With PET-OMat-S (machine-learned potential), we obtain for NbW2RuO8 [Cmmm] (remark: doubtful: it relaxed to a cell whose proportions differ from the given one's by over 8%) a lowest Γ-point phonon frequency excluding acoustic modes (imaginary reported as negative) of -83.52 1/cm.

With GGA-PBEsol, we obtain for Hf2Zr3N5 [R-3m] (under uniaxial strain of +1.2% in the [1-100] direction) a DOS within ~0.2 eV of E_F of 0.341 states/eV per atom, an energy relative to the unstrained structure of 1.730 meV/atom and a uniaxial stress (+ tensile, − compressive) of 4.170 GPa.

With GGA-PBE, we obtain for Ga3AlPBi3 [Cm] a Bi-site bond length averaged over the 4 nearest neighbours of 2.767 Å.

Calculations on MgZn5Te6 [Pmm2] with PET-OMAD-S (machine-learned potential) yield a volume per atom of 28.8 Å³ per atom.

Calculations on MoHf3N4 [R-3m] (P = 1.5 GPa) with CHGNet 0.3.0 (machine-learned potential) yield a volume per atom of 11.3 Å³ per atom.

With GGA-PBEsol, we obtain for B2 AgCd a DOS within ~0.2 eV of E_F of 0.246 states/eV per atom, an average Fermi velocity of 15.60 10⁵ m/s, a G_Hill of 19.91 GPa, a polycrystalline Young's modulus (Hill) of 55.93 GPa, a second-order elastic constant C11 of 99.96 GPa and a second-order elastic constant C12 of 96.43 GPa.

Calculations on Sr2PbTi3O9 [P4/mmm] (-1% biaxial strain parallel to (001)) with GGA-PBE yield an energy relative to the unstrained structure of 2.850 meV/atom and an average in-plane stress (σ_xx + σ_yy)/2 (tensile > 0) of -3.514 GPa.

Calculations on ScInN2 [P4/mmm] with PET-OMat-S (machine-learned potential) yield a G_Hill of 111.0 GPa, a polycrystalline Young's modulus (Hill) of 275.5 GPa, a second-order elastic constant C11 of 357.1 GPa, a second-order elastic constant C12 of 66.30 GPa, a second-order elastic constant C13 of 119.6 GPa and a second-order elastic constant C33 of 271.1 GPa.